{"formula": "Mg₂N₃Ta", "sg": "Cmc2₁, No. 36", "xc": "r2SCAN+rVV10", "modulus of elasticity in shear [GPa]": 55, "elastic modulus [GPa]": 145}
{"formula": "MoTa₈", "sg": "I4/mmm, No. 139", "xc": "r2SCAN", "modulus of elasticity in shear [GPa]": 71, "elastic modulus [GPa]": 191}